Task: estimate the r²SCAN result for LiCu2BeAlTe4 in Pnma.
Answer: net moment 0.00 μB/atom

Q: What does r²SCAN give for Lu14Si14O47 in P1?
A: The net moment is 0.00 μB/atom.

Q: What does r2SCAN+rVV10 give for AgCuReCl6 in P21?
A: The net moment is 0.00 μB/atom.

Q: What does r²SCAN give for trigonal IrSi<sub>2</sub> in P-3m1?
A: The net moment is 0.00 μB/atom.